At the r2SCAN meta-GGA level, Sc₅Ga₂Te [I4/mcm] shows a Sc 3d PDOS at EF (states/eV/Sc atom) of 0.98, a Ga 4s PDOS at EF (states/eV/Ga atom) of 0.007, a Ga 4p PDOS at EF (states/eV/Ga atom) of 0.16, a Te 5s PDOS at EF (states/eV/Te atom) of 0.007 and a Te 5p PDOS at EF (states/eV/Te atom) of 0.031.
According to r2SCAN+U shifted to the HSE06 gap, BaNiB₂O₅ [P1] has a direct-transition absorption onset at α = 1 × 10⁴ cm⁻¹ of 4.36 eV, a calculated offset of the absorption onset above the band gap of 0.03 eV, a direct-transition absorption onset at α = 10 × 10⁴ cm⁻¹ of 5.60 eV, a 589 nm absorption coefficient due to k-conserving transitions of 0.00 per μm and an ideal solar cell efficiency η (thickness L = 0.5 μm, direct absorption) of 0.0 %.
At the r2SCAN+rVV10 level, C₂₃H₃₂O₆ [P1] shows an elastic modulus c11 of 31.6 GPa, an elastic modulus c12 of 10.7 GPa, an elastic modulus c13 of 11.0 GPa, an elastic modulus c22 of 29.6 GPa, an elastic modulus c23 of 21.5 GPa and an elastic modulus c33 of 23.2 GPa.
At the r2SCAN+U shifted to the HSE06 gap level, calcite-type manganese(II) carbonate shows a direct-transition absorption onset at α = 1 × 10⁴ cm⁻¹ of 5.61 eV, a calculated offset of the absorption onset above the band gap of 0.19 eV, a direct-transition absorption onset at α = 10 × 10⁴ cm⁻¹ of 5.87 eV, a 589 nm absorption coefficient due to k-conserving transitions of 0.00 per μm and an ideal solar cell efficiency η (thickness L = 0.5 μm, direct absorption) of 0.0 %.
At the HSE06 hybrid DFT level, HgBeTe₂ [Pna2₁] shows a calculated smallest direct gap of 1.89 eV, a calculated band gap with SOC of 1.56 eV and a calculated direct gap Eg,dir with spin-orbit coupling included of 1.56 eV.
According to r2SCAN+rVV10, SnGeS₂ [P2₁/m] has a K/μ of 1.41, a longitudinal wave speed cL of 3.60 km s⁻¹, a vt of 2.17 km s⁻¹, a mean acoustic wave velocity of 2.40 km s⁻¹, a Debye temperature of 252 K and an amorphous limit of the lattice thermal conductivity of 0.55 W m⁻¹ K⁻¹.
At the r2SCAN meta-GGA level, LiBa₂PtO₆ [Fm-3m] shows a heat of formation of -1.8 eV atom⁻¹.
According to r2SCAN meta-GGA, Ir₃Si [I4/mcm] has an Ir 5d PDOS at EF (states/eV/Ir atom) of 0.70 and a Si 3p PDOS at EF (states/eV/Si atom) of 0.046.
According to r2SCAN+rVV10, PdPtSb6 [C2/m] has a resistivity–mean free path product along the worst axis of 21.0 ×10⁻¹⁶ Ω m².
At the HSE06 hybrid DFT level, Na3LiPa2Te6 [C2/m] shows a calculated smallest direct gap of 2.25 eV.
At the r2SCAN meta-GGA level, KCaSiO₃(OH) [P2₁] shows a heat of formation of -2.6 eV atom⁻¹.
At the r2SCAN meta-GGA level, Nb2CuC [P63/mmc] shows an elastic modulus c11 of 308 GPa, an elastic modulus c12 of 169 GPa, an elastic modulus c13 of 126 GPa, an elastic modulus c33 of 263 GPa and an elastic modulus c44 of 26.8 GPa.